Crystal & Case & Method & Mean W-W anchoring bond length, pre-kick [Å] & pre-kick mean F-W bond length to the surface [Å] & Average length of the W-F bonds within the group before the kick [Å] & net charge of the group from Bader analysis before the impulse [e] & Bader effective charge of the struck tungsten atom before momentum transfer [e] & Mean Bader charge on the bonded W neighbors before the kick [e] \\
\hline
clean W(110) + 7.1 F/nm² & recoil ejection of WF2 from the surface, kick along the outward normal to the group WF2 as a whole with ligands that it shared with its neighbours, which has 10 W-W and 3 F-W bonds to the surface and whose W lies 1.55 Å below the highest atom, 0.85 nm² cell at 0 K & DFT-r2SCAN & 2.92 & 2.17 & 2.25 & -1.02 & 0.36 & 0.20 \\